First-principles data

crystal; case; method; remark; log10 of the rate of crossing the barrier in s⁻¹ (from the gas at 1 Torr, per free site, 100 °C); log10 of the rate of crossing the barrier in s⁻¹ (from the gas at 1 Torr, per free site, 200 °C); log10 of the rate of crossing the barrier in s⁻¹ (from the gas at 1 Torr, per free site, 300 °C); log10 of the rate of crossing the barrier in s⁻¹ (from the gas at 1 Torr, per free site, 400 °C); log10 of the rate constant of crossing the barrier in s⁻¹ (from the adsorbed state, 100 °C); log10 of the rate constant of crossing the barrier in s⁻¹ (from the adsorbed state, 200 °C)
α-cristobalite SiO₂(101) slab with 4.9 single Si–OH groups per square nanometer of surface; "reaction O-SiHCl(OH)* + H2O → O-SiH(OH)2* + HCl (co-reactant's ligand exchange; following O-H* + SiHCl3 → O-SiHCl2* + HCl and then O-SiHCl2* + H2O → O-SiHCl(OH)* + HCl; the grafted Si is bonded to one O of the surface), simulation cell of area 1.63 nm²"; transition-state theory on rev-vdW-DF2//r²SCAN+rVV10; "r2SCAN+rVV10 missed its lab check on barriers; a higher saddle may lie on the way"; -4.4; -3.3; -2.5; -2.0; -2.3; 0.7